DFT results

Task: estimate the HSE06 on r²SCAN geometries result for a Ga atom (bonded to 4 O; 3.59 Å from the defect) at interstitial H (charge -1; as a hydroxyl; nearest metals Zn at 2.5 Å, In at 2.8 Å, Ga at 2.9 Å, In at 2.9 Å and Ga at 3.5 Å) in low-density amorphous InGaZnO4 (4.75 g/cm³) (remark: such values missed their lab check; a learned potential made the glass; it may ionize in a larger cell; metals trap two of the electrons, and in HSE06 such forms are almost never as stable as charge +1; includes a lasting rearrangement of the glass).
Answer: quadrupole coupling C_Q of ⁷¹Ga 13.2 MHz